Computed values

According to r2SCAN, for the best-conducting or the mean polarisation, HfTi3C4 (Cmmm) (remark: above a zero of ε1 at 0.88 eV that is too damped to count) has a lowest plasmon resonance energy (max-conductivity or avg. polarization) of 11.14 eV. At the r2SCANh level, langasite (P3) shows a heat of formation of -2.83 eV per atom.